Simulation summary

Formula	Space group	Case	Theory	Formation enthalpy [eV per atom]
Ta0.476V1.524C	P-3m1	random alloy	DFT-r2SCAN	-0.55